{"compound": "BiSb3SeTe5", "space_group": "Cm, No. 8", "system": "V(Te)× (site 3 of 5), periodic cell with 30 atoms", "method": "revPBE+D3(BJ)", "theoretical largest spacing between adjacent energy levels near the Fermi level [eV]": 0.203, "theoretical occupied-unoccupied gap [eV]": 0.203}
{"compound": "ordered Mg0.5Cd0.5S", "space_group": "R-3m, No. 166", "method": "DFT-PBE", "theoretical largest spacing between adjacent energy levels near the Fermi level [eV]": 1.374, "theoretical occupied-unoccupied gap [eV]": 1.374}
{"compound": "ordered CsI0.75Br0.25", "space_group": "Im-3m, No. 229", "system": "O(i)×, periodic cell with 32 atoms", "method": "RPBE", "theoretical largest spacing between adjacent energy levels near the Fermi level [eV]": 2.720, "theoretical occupied-unoccupied gap [eV]": 2.720}
{"compound": "ordered MoS0.25Se1.75", "space_group": "P3m1, No. 156", "method": "DFT-r2SCAN", "theoretical largest spacing between adjacent energy levels near the Fermi level [eV]": 0.686, "theoretical occupied-unoccupied gap [eV]": 0.686}
{"compound": "Ga3PAsSb", "space_group": "Imm2, No. 44", "system": "P(Sb)×, periodic cell with 30 atoms", "method": "r²SCAN+rVV10", "theoretical largest spacing between adjacent energy levels near the Fermi level [eV]": 0.782, "theoretical occupied-unoccupied gap [eV]": 0.782}
{"compound": "GeSiO4", "space_group": "Cmmm", "system": "N substituting for O (next to 2 Ge and 1 Si), 1 in 16", "method": "HSE06@PBE", "remark": "doubtful", "theoretical largest spacing between adjacent energy levels near the Fermi level [eV]": 2.514}
{"compound": "CsP4F13", "space_group": "I-4, No. 82", "system": "V(F)× (site 3 of 4), periodic cell with 36 atoms", "method": "DFT (LDA)", "theoretical largest spacing between adjacent energy levels near the Fermi level [eV]": 3.424, "theoretical occupied-unoccupied gap [eV]": 0.000}
{"compound": "ordered AlP0.5As0.5", "space_group": "R3m, No. 160", "system": "V(Al)× (next to 1 As and 3 P), -1% biaxial strain in the (0001) plane (cubic {111}), 28-atom supercell", "method": "DFT-PBEsol", "remark": "doubtful: the moment doesn't fit the electron count, so bands are partly filled on this k-mesh", "theoretical largest spacing between adjacent energy levels near the Fermi level [eV]": 1.072, "theoretical occupied-unoccupied gap [eV]": 0.000}